First-principles data

With r²SCAN, we obtain for a neutral N vacancy (next to 6 Sc) in ScInN2 in Pmmm (24-atom cell, from the pure elements) a ΔEf of 4.8 eV.
With HSE, we obtain for Sr2AgGa (1 1 0) in P4/mmm (5.4 Å thick) (remark: doubtful) an electronic density of states near the Fermi level (within about 0.2 eV) of 0.296 states/eV per atom.
With HSE, we obtain for a slab model of the (10-11) surface of Na2Li2PbSb2 (~8 Å thick, indexed on the ordered crystal's axes, outermost Li replaced by Ag) an ionization energy of 4.1 eV.
Calculations on Ti3B3N (0 0 1) in Cmcm (4.5 Å thick) with GGA-PBEsol yield an electronic density of states near the Fermi level (within about 0.2 eV) of 0.573 states/eV per atom.
Calculations on Cs3TlGa2O6 in C2/m with r²SCAN yield a Hill-averaged shear modulus GH of 32.09 GPa, a Young's modulus E in the Hill approximation of 87.00 GPa, an enthalpy of mixing ΔH_mix from the R-3m end members CsTlO2 and CsGaO2 of 12.67 meV/atom, a Hill-averaged Poisson ratio of 0.356, a longitudinal wave velocity of the polycrystalline aggregate of 4.431 km/s and a transverse wave speed cT in a polycrystalline solid of 2.098 km/s.
With HSE, we obtain for a neutral v_Ru center (site 2 of 3) in Ru7IrSi8 in Fmmm (32-atom simulation cell, with respect to the elemental phases) (remark: doubtful: it includes the strain energy of another functional's geometry) a ΔEf of 2.2 eV.
With r²SCAN, we obtain for Ba2Se3 (0 0 1) in P-1 (13.0 Å thick) a mean nearest-neighbour distance of 2.925 angstrom, a slab thickness d between the centres of the outermost atoms of 10.86 angstrom and a minimum interatomic distance of 2.453 angstrom.
With MACE-MPA-0 (machine-learned potential), we obtain for cubic V4GaSe8 (0 0 1) (15.1 Å thick) a surface formation energy of 0.2 J/m^2.
Calculations on VB3 (0 0 1) in C2/m (16.5 Å thick) with r²SCAN yield an electronic density of states near the Fermi level (within about 0.2 eV) of 0.360 states/eV per atom.
Calculations on Sb substituting for Ca in SrCaSn2O6 in Pmn21 (1 in 4) with MACE-MPA-0 (machine-learned potential) yield a ΔE_sub of 4.9 eV.
Calculations on ordered Pt3Al0.5Ga0.5 in I-42m with GGA-PBEsol yield a computed E_gap of 0.0 eV.
Calculations on HfFe6Sn6 in P6/mmm with r²SCAN (remark: not the ground state) yield an electronic density of states near the Fermi level (within about 0.4 eV) of 0.434 states/eV per atom, a spin polarisation near the Fermi level of -25.87 % and a maximum local spin moment of 2.714 Bohr magnetons.